Calculated properties

According to GGA-PBEsol, the band of the O-H stretch of hydrogen-bonded OH bonded to Si (one mode per cell) at the reacting site before the step O-H* + O-Ru(C5H5)* → (O)2Ru* + CpH (earlier: RuCp2 binds at O-H and loses Cp as CpH) on amorphous SiO2 with 4.1 OH/nm² (1.5 nm² per periodic cell) (remark: one small patch, and a learned potential made the glass) has a d_avg of the bonds involved in the stretching mode of 0.991 Å.